1. monoclinic hafnium oxide, substitutional Sr on the Hf site (Sr_Hf), overall spin moment 0 μB when the defect charge is 0, 1 μB when it is -1, metastable arrangement when it is 0: DD-r2SCAN (remark: one charge is never the lowest (negative U); from an extrapolated curve; such barriers missed their lab check, and real ones can be far lower) electron capture barrier Eb (classical, CCD, initial charge state q = 0) 0.04 eV, Marcus barrier for electron capture in charge state 0 0.21 eV